Computed values

Q: What does HSE06 give for K2TeO4 in I4/mmm?
A: The calculated band-gap energy is 2.81 eV.

Task: estimate the HSE06 result for Ti₂Ag in I4/mmm, No. 139 (uniaxially strained by +1.5% along [100]).
Answer: calculated band-gap energy 0.00 eV

Q: What does HSE06 give for Sc₃Mn₂Ag in P4/mmm, No. 123 (remark: doubtful: it relaxed to a cell whose proportions differ from the given one's by over 8%)?
A: The calculated band-gap energy is 0.00 eV.

Task: estimate the LDA result for Hf₃VS₈ in R3̄m, No. 166.
Answer: calculated band-gap energy 0.00 eV

Task: estimate the r2SCAN+rVV10 result for AuSnBi in I4mm, No. 107 (in the unit cell of AgSnBi).
Answer: calculated band-gap energy 0.00 eV

Q: What does HSE06 give for PtPd₂Zn₆ in C2/m, No. 12 (-2.25% (001) biaxial strain)?
A: The calculated band-gap energy is 0.00 eV.

Task: estimate the HSE06+D3 result for LiYBr4 in P2/m.
Answer: calculated band-gap energy 4.32 eV

Task: estimate the GW (G0W0 from r2SCAN) result for GeH3BCl5NSi in P21/m (at 1 GPa).
Answer: calculated band-gap energy 7.57 eV

Task: estimate the rMS-RPBEl result for VMo₂ in P2₁/m, No. 11.
Answer: calculated band-gap energy 0.00 eV

Q: What does HSE06 give for Ti₄Ru₈SnGe₃ in Pm3̄m, No. 221?
A: The calculated band-gap energy is 0.77 eV.

Task: estimate the HSE06 result for Zn₅HgTe₆ in P1, No. 1.
Answer: calculated band-gap energy 0.86 eV

Q: What does HSE12 give for Ca₂In in P6̄2m, No. 189 (in the unit cell of Sr₂In)?
A: The calculated band-gap energy is 0.00 eV.

Task: estimate the rVV10 result for C₅Cl₃MnO₅Sn in P2₁/c, No. 14 (+2% (001) biaxial strain).
Answer: calculated band-gap energy 3.06 eV

Task: estimate the HSE06 result for ZrMoSnS₆ in P3m1, No. 156.
Answer: calculated band-gap energy 0.00 eV

Task: estimate the PBEsol+SOC result for MnPtSe₄ in C2/m, No. 12.
Answer: calculated band-gap energy 0.00 eV

Task: estimate the PBEsol result for hexagonal Ti₃Sn.
Answer: calculated band-gap energy 0.00 eV